crystal; theory; remark; result
PdSn3 on F-terminated diamond(111); r2SCAN with HSE06 band edges; this method failed its lab check; "n-type Schottky barrier height 0.89 eV; p-type Schottky barrier height 4.41 eV"
film of Nb on AlAs (110); r2SCAN; -; energy per unit interface area 0.61 J/m2
R3c LiTaO3 (11-20) on top of Fm-3m TiN (100); r2SCAN+rVV10; "it rests on a soft mode; an idealized interface; this method failed its lab check"; "inverse interfacial capacitance density including ionic relaxation 0.6 m²/F; relaxed-ion interfacial contribution to the equivalent oxide thickness 0.2 Å"
InNb on amorphous SiO2; r2SCAN; a learned potential made the glass; "EWF 4.070 eV; work function of the separated electrode 4.257 eV; work per unit area to separate the interface without relaxation 0.043 J/m2"
film of YRh5 on GaAs (110); r2SCAN with HSE06 band edges; this method failed its lab check; "n-type Schottky barrier height 0.70 eV; p-type Schottky barrier height 0.52 eV"
Au3Cu on 6H-SiC(0001); r2SCAN; -; energy per unit interface area 1.22 J/m2
Pnma Ca2SiO4 (100)/Fm-3m GeTe (110) heterojunction; r2SCAN+rVV10 with HSE06 band edges; -; "VBO (Ca2SiO4 relative to GeTe) -3.57 eV; CBO (Ca2SiO4 relative to GeTe) 2.08 eV"
P6_422 TaSi2 (10-10) on top of R-3m RbNdSe2 (10-14); r2SCAN+rVV10; -; "minimum atom–atom distance between film and substrate 2.54 Å; interface dipole barrier 0.64 eV"
F-43m InAs (100) on top of I4/mmm BaO2 (001); r2SCAN+rVV10; -; "ideal work of separation 0.47 J/m2; minimum atom–atom distance between film and substrate 2.43 Å; interface dipole barrier 1.15 eV"
Bi (0001) on top of LiYF4 (112); r2SCAN+rVV10; -; metal–substrate distance 2.69 Å
film of NiZr on amorphous Al2O3; r2SCAN; "a learned potential made the glass; this method failed a lab check: effective work function on HfO₂"; EWF 3.746 eV
Fddd TiSi2(001) on P-4m2 Ga2AsP(001) [zincblende (100)]; r2SCAN+rVV10; -; "minimum atom–atom distance between film and substrate 2.42 Å; interface dipole barrier -0.58 eV"